First-principles data

HSE06 run on Ta3CrAl2C2 (P3m1) finished: average volume per atom = 13.4 A^3/atom
PBEsol run on CdCu2S3SeSn (Cc) finished: average volume per atom = 21.6 A^3/atom